Calculations on ScAl$_{3}$C$_{3}$ (P6$_{3}$/mmc, #194) with r2SCAN meta-GGA yield a crystallographic density D$_{x}$ of 3.32 g/cm^3, an E$_{hull}$ (compound itself excluded from the hull) of -83 meV/atom and a cohesive energy (E$_{coh}$) of 5.87 eV atom⁻¹. With r²SCAN+rVV10, we obtain for Cs$_{3}$As$_{11}$ (C2, #5) a crystallographic density D$_{x}$ of 3.92 g/cm^3, an E$_{hull}$ (compound itself excluded from the hull) of 30 meV/atom and a cohesive energy (E$_{coh}$) of 2.91 eV atom⁻¹. With r²SCAN+rVV10, we obtain for Pb2PrI7 (P-1) a crystallographic density D$_{x}$ of 5.33 g/cm^3 and an E$_{hull}$ (compound itself excluded from the hull) of 69 meV/atom. Calculations on FeCo$_{2}$Ni$_{2}$Al$_{3}$ (Fmmm, #69) with r2SCAN meta-GGA yield a crystallographic density D$_{x}$ of 6.63 g/cm^3, a cohesive energy (E$_{coh}$) of 4.78 eV atom⁻¹ and a DOS at E$_{F}$ of 0.316 per eV per atom. With r2SCAN meta-GGA, we obtain for Cs$_{2}$OsF$_{6}$ (P$\bar{3}$m1, #164) a crystallographic density D$_{x}$ of 5.60 g/cm^3, an E$_{hull}$ (compound itself excluded from the hull) of -24 meV/atom and a cohesive energy (E$_{coh}$) of 4.18 eV atom⁻¹. Experimentally, Ti3Al (P63/mmc) has a density of 4.2 g/cm³. With r2SCAN meta-GGA, we obtain for Ti$_{3}$Al (P6$_{3}$/mmc, #194) a crystallographic density D$_{x}$ of 4.28 g/cm^3, a cohesive energy (E$_{coh}$) of 4.71 eV atom⁻¹ and a DOS at E$_{F}$ of 0.528 per eV per atom. Calculations on Mo$_{2}$VGaO$_{6}$ (#146) with r²SCAN+U+rVV10 yield a crystallographic density D$_{x}$ of 6.23 g/cm^3 and an E$_{hull}$ (compound itself excluded from the hull) of 17 meV/atom. Calculations on NaSrAs (P63/mmc) with r2SCAN meta-GGA yield a crystallographic density D$_{x}$ of 3.83 g/cm^3 and a cohesive energy (E$_{coh}$) of 2.90 eV atom⁻¹. With DFT (PBE), we obtain for TmCuSn (F$\bar{4}$3m, #216) a crystallographic density D$_{x}$ of 8.83 g/cm^3, an E$_{hull}$ (compound itself excluded from the hull) of -92 meV/atom and a DOS at E$_{F}$ of 0.15 per eV per atom. With r2SCAN meta-GGA, we obtain for Li5Ba3N (P63/mcm) a crystallographic density D$_{x}$ of 2.57 g/cm^3, an E$_{hull}$ (compound itself excluded from the hull) of 48 meV/atom, a cohesive energy (E$_{coh}$) of 2.25 eV atom⁻¹ and a DOS at E$_{F}$ of 0.59 per eV per atom. With r2SCAN meta-GGA, we obtain for NbBi2 (C2/m) a crystallographic density D$_{x}$ of 11.11 g/cm^3, an E$_{hull}$ (compound itself excluded from the hull) of 67 meV/atom, a cohesive energy (E$_{coh}$) of 3.63 eV atom⁻¹ and a DOS at E$_{F}$ of 0.18 per eV per atom. Calculations on YMnFeO$_{4}$ (P2/m, #10) with r2SCAN meta-GGA yield a crystallographic density D$_{x}$ of 4.94 g/cm^3, an E$_{hull}$ (compound itself excluded from the hull) of 31 meV/atom and a cohesive energy (E$_{coh}$) of 5.89 eV atom⁻¹. Calculations on Sr$_{3}$Ti$_{2}$Ge$_{3}$O$_{11}$ (Cmmm, #65) with r2SCAN meta-GGA yield a crystallographic density D$_{x}$ of 4.92 g/cm^3, an E$_{hull}$ (compound itself excluded from the hull) of 122 meV/atom and a cohesive energy (E$_{coh}$) of 5.69 eV atom⁻¹. Calculations on SrPd$_{2}$Si$_{2}$ (I4/mmm, #139) with DFT (PBEsol) yield a crystallographic density D$_{x}$ of 6.55 g/cm^3 and a DOS at E$_{F}$ of 0.57 per eV per atom. With r²SCAN+rVV10, we obtain for RuBi$_{2}$ (Pnnm, #58) a crystallographic density D$_{x}$ of 12.11 g/cm^3, an E$_{hull}$ (compound itself excluded from the hull) of 64 meV/atom and a cohesive energy (E$_{coh}$) of 3.87 eV atom⁻¹. Experimentally, VO (Fm-3m) has a density of 5.92 g/cm³ (crystal contains vacancies, below X-ray density, mass and volume). Calculations on VO (P3m1, #156) with r²SCAN+U yield a crystallographic density D$_{x}$ of 5.47 g/cm^3. Calculations on K$_{2}$MnCrO$_{4}$ (I$\bar{4}$, #82) with DFT (PBE) yield a crystallographic density D$_{x}$ of 3.18 g/cm^3, an E$_{hull}$ (compound itself excluded from the hull) of 73 meV/atom and a cohesive energy (E$_{coh}$) of 4.50 eV atom⁻¹. With r²SCAN+U, we obtain for Ba3FeO4 (P63/m) a crystallographic density D$_{x}$ of 5.63 g/cm^3 and an E$_{hull}$ (compound itself excluded from the hull) of 39 meV/atom. Calculations on Rb3BiV2O8 (P-3m1) with r2SCAN meta-GGA yield a crystallographic density D$_{x}$ of 4.60 g/cm^3, an E$_{hull}$ (compound itself excluded from the hull) of 0 meV/atom and a cohesive energy (E$_{coh}$) of 4.92 eV atom⁻¹. With DFT (PBE), we obtain for YGaF$_{6}$ (R$\bar{3}$, #148) a crystallographic density D$_{x}$ of 3.35 g/cm^3, an E$_{hull}$ (compound itself excluded from the hull) of -18 meV/atom and a cohesive energy (E$_{coh}$) of 5.09 eV atom⁻¹. Calculations on Na$_{3}$CoF$_{6}$ (P2$_{1}$/c, #14) with r2SCAN meta-GGA yield a crystallographic density D$_{x}$ of 3.46 g/cm^3, an E$_{hull}$ (compound itself excluded from the hull) of -54 meV/atom and a cohesive energy (E$_{coh}$) of 4.05 eV atom⁻¹. With r²SCAN+rVV10, we obtain for Rb$_{3}$CuO$_{2}$I (Fmmm, #69) a crystallographic density D$_{x}$ of 4.29 g/cm^3 and a cohesive energy (E$_{coh}$) of 3.19 eV atom⁻¹. With r²SCAN+rVV10, we obtain for TlI3 (Pmma) a crystallographic density D$_{x}$ of 5.98 g/cm^3 and a cohesive energy (E$_{coh}$) of 1.98 eV atom⁻¹. With r²SCAN+rVV10, we obtain for Na$_{4}$P$_{2}$S$_{7}$ (Fmm2, #42) a crystallographic density D$_{x}$ of 2.19 g/cm^3, an E$_{hull}$ (compound itself excluded from the hull) of 61 meV/atom and a cohesive energy (E$_{coh}$) of 3.42 eV atom⁻¹. In experiments on Sr2TiO4 (I4/mmm), the density is 4.7 g/cm³. With r2SCAN meta-GGA, we obtain for K2NiF4-type Sr$_{2}$TiO$_{4}$ a crystallographic density D$_{x}$ of 5.01 g/cm^3, an E$_{hull}$ (compound itself excluded from the hull) of -11 meV/atom and a cohesive energy (E$_{coh}$) of 6.15 eV atom⁻¹. Calculations on Li2Tl (P6/mmm) with r2SCAN meta-GGA yield a crystallographic density D$_{x}$ of 6.35 g/cm^3, an E$_{hull}$ (compound itself excluded from the hull) of 38 meV/atom, a cohesive energy (E$_{coh}$) of 1.98 eV atom⁻¹ and a DOS at E$_{F}$ of 0.29 per eV per atom. With r2SCAN meta-GGA, we obtain for Ba$_{2}$SeCl$_{3}$ (I4/mmm, #139) a crystallographic density D$_{x}$ of 3.86 g/cm^3, an E$_{hull}$ (compound itself excluded from the hull) of 78 meV/atom and a cohesive energy (E$_{coh}$) of 4.29 eV atom⁻¹. Calculations on CsKCoO$_{3}$ (Ama2, #40) with r²SCAN+U yield a crystallographic density D$_{x}$ of 3.86 g/cm^3. Calculations on ZrCuSiAs (P4/nmm, #129) with r2SCAN meta-GGA yield a crystallographic density D$_{x}$ of 6.62 g/cm^3, an E$_{hull}$ (compound itself excluded from the hull) of 14 meV/atom, a cohesive energy (E$_{coh}$) of 4.96 eV atom⁻¹ and a DOS at E$_{F}$ of 0.15 per eV per atom. Calculations on O3-NaCrO$_{2}$ with r2SCAN meta-GGA yield a crystallographic density D$_{x}$ of 4.39 g/cm^3, an E$_{hull}$ (compound itself excluded from the hull) of -150 meV/atom and a cohesive energy (E$_{coh}$) of 4.85 eV atom⁻¹. Calculations on KAuMoS$_{4}$ (I$\bar{4}$, #82) with r2SCAN meta-GGA yield a crystallographic density D$_{x}$ of 4.18 g/cm^3 and a cohesive energy (E$_{coh}$) of 3.81 eV atom⁻¹. With r²SCAN+rVV10, we obtain for KNi$_{2}$Co$_{2}$Se$_{4}$ (I$\bar{4}$m2, #119) a crystallographic density D$_{x}$ of 5.60 g/cm^3, a cohesive energy (E$_{coh}$) of 3.95 eV atom⁻¹ and a DOS at E$_{F}$ of 0.376 per eV per atom.